At the MACE-MPA-0 (machine-learned potential) level, MnCo3Ga2 (P-3m1) shows a heat of formation of -0.27 eV per atom.

According to r2SCAN+SOC, orthorhombic Sc5SeS4 (#71) has a heat of formation of -2.07 eV per atom.

At the PBEsol level, Hf5Ga2Si3 (R-3m) shows a heat of formation of -0.43 eV per atom.

At the RPA@PBEsol level, hexagonal Co5Cu (#187) (remark: doubtful: it includes the strain energy of another functional's geometry) shows a heat of formation of 0.03 eV per atom.

When VN (B1, Fm-3m) is measured, the formation enthalpy is -217.3 kJ/mol. At the MACE-MPA-0 (machine-learned potential) level, tetragonal vanadium nitride (#139) shows a heat of formation of -1.04 eV per atom.

According to TPSS, Ba5Si (P4/mmm) (remark: doubtful: it includes the strain energy of another functional's geometry) has a heat of formation of -0.08 eV per atom.

According to r2SCAN, hexagonal MgSc2HfO6 (#187) has a heat of formation of -3.47 eV per atom.

At the SCAN level, Al2TaC2 (C2/c) (remark: doubtful: it includes the strain energy of another functional's geometry) shows a heat of formation of -0.01 eV per atom.

According to LDA, Mg2ZnAl (Amm2) has a heat of formation of -0.03 eV per atom.

According to LAK, Ba2PdO3 (Immm) (remark: doubtful: it includes the strain energy of another functional's geometry) has a heat of formation of -2.27 eV per atom.

At the r2SCAN level, Ba2IrS6 (Fm-3m) shows a heat of formation of -0.94 eV per atom.

At the r2SCAN level, rhombohedral Ga3AlAsSb3 (#160) shows a heat of formation of -0.27 eV per atom.

At the PET-OMat-S (machine-learned potential) level, trigonal Hf2W7 (#164) shows a heat of formation of 0.02 eV per atom.

At the HSE06 level, rhombohedral TaNbV2C3 (#160) shows a heat of formation of -0.60 eV per atom.

According to LDA, orthorhombic In2B4N3As3 (#38) (remark: doubtful: it includes the strain energy of another functional's geometry) has a heat of formation of 0.34 eV per atom.

According to PET-OMat-S (machine-learned potential), tetragonal LaPdAl5 (#123) has a heat of formation of -0.47 eV per atom.

At the PET-OMAD-S (machine-learned potential) level, Ge2SnS3 (P-3m1) shows a heat of formation of -0.33 eV per atom.

According to mBEEF, tetragonal UPdAs2 (#129) (remark: doubtful: it includes the strain energy of another functional's geometry) has a heat of formation of -0.58 eV per atom.

According to HSE06, rhombohedral GaBSb2 (#160) (remark: doubtful: it includes the strain energy of another functional's geometry) has a heat of formation of 0.21 eV per atom.

At the SCAN level, CaZrN2 (P4/nmm) (remark: doubtful: it includes the strain energy of another functional's geometry) shows a heat of formation of -1.58 eV per atom.

At the HSE06+D3(BJ) level, tetragonal LiCuBi2O2S2 (#115) (remark: doubtful: it includes the strain energy of another functional's geometry) shows a heat of formation of -1.06 eV per atom.

At the HSE06+D3(BJ) level, monoclinic C20H12I2N4O4 (#9) (remark: doubtful: it includes the strain energy of another functional's geometry) shows a heat of formation of -0.11 eV per atom.

According to r2SCAN+D3(BJ), triclinic SnAu2H8 (#2) has a heat of formation of 0.32 eV per atom.

At the HSE06 level, monoclinic Au6In2Ag (#12) shows a heat of formation of -0.13 eV per atom.

At the rev-vdW-DF2 level, trigonal GeSb4STe6 (#164) shows a heat of formation of -0.16 eV per atom.

According to vdW-DF2, trigonal Hf3TaS2Se4Te2 (#156) (remark: doubtful: it includes the strain energy of another functional's geometry) has a heat of formation of -0.94 eV per atom.

According to WC, tetragonal Ru3Co4Ga (#123) (remark: doubtful: it includes the strain energy of another functional's geometry) has a heat of formation of 0.06 eV per atom.

According to MACE-MPA-0 (machine-learned potential), tetragonal Fe4MnPd2Ni (#123) has a heat of formation of 0.03 eV per atom.

At the SevenNet-0 (machine-learned potential) level, tetragonal InYTe2 (#123) shows a heat of formation of -0.92 eV per atom.

According to PBEsol, monoclinic B2SbAs (#8) (Cm order with 44% unlike pairs) has a heat of formation of 0.22 eV per atom.

According to optB88-vdW, HfNbZr2Ti4As4 (Amm2) (remark: doubtful: it includes the strain energy of another functional's geometry) has a heat of formation of -0.86 eV per atom.

According to PET-OMAD-S+D3(BJ) (machine-learned potential), monoclinic K2Li2HfTe4 (#12) has a heat of formation of -1.01 eV per atom.